Simulation summary

DFT (PBE) predicts that SnAl₃ (Cmmm) has an E_f of 0.17 eV per atom.

HSE06 hybrid DFT gives a sheet of TiCl₃ (remark: doubtful: this k-mesh is coarse for a metal) an ionisation energy of 7.00 eV.

DFT (PBE) gives VNiF (R3m) a length of lattice vector a of 2.620 Å, a lattice parameter c of 17.53 Å, a density ρ of 6.149 g/cm³, a mean NN distance of 2.202 Å, a min. Ni–1NN distance of 2.437 Å and a maximum first-shell Ni–neighbour separation r_max of 2.620 Å.

GW (G0W0@PBE) gives BiF3 (Fm-3m) a theoretical min. direct gap of 5.734 eV.

DFT (PBEsol) gives NbVO₅ (Cm) ((001) in-plane biaxial strain of -3.6%) a length of lattice vector a of 11.86 Å, a unit cell dimension b of 3.568 Å, a lattice parameter c of 4.182 Å, a density ρ of 4.203 g/cm³, a mean NN distance of 1.745 Å and a min. Nb–1NN distance of 1.755 Å.

r2SCAN meta-GGA gives Zr₂Fe₂AsI (R3m) (remark: doubtful) a mh* (harmonic average over directions) of 1.171 m0.

BLYP predicts that cubic RbCdF3 (Pm-3m) has an E_f of -2.62 eV per atom.

PET-OMat-S (machine-learned potential) predicts that RuBiFe₂O₆ (R3) has a minimum optical phonon frequency ω_min at the Γ point (imaginary modes negative) of 105.4 cm⁻¹.

MEAM (force field) predicts that Fe (I4/mmm) (applied [100]–[001] shear of +6.75%) (remark: doubtful) has an E(ε) − E(0) of 13.81 meV atom⁻¹ and a shear component of the stress tensor of 5.561 GPa.

PBEsol+U predicts that La2FeAlO6 (Fm-3m) (at 2.5 GPa) has a highest spin moment of any atom of 3.893 μ_B.

Stillinger-Weber (force field) gives Cd₄ZnS₂Te₃ (R3m) a bulk modulus B0 of 49 GPa.

DFT (PBEsol) gives Sb₂RuAlO₆ (C2/m) (under an applied pressure of 12 GPa) a volume per atom of 10.8 A^3/atom.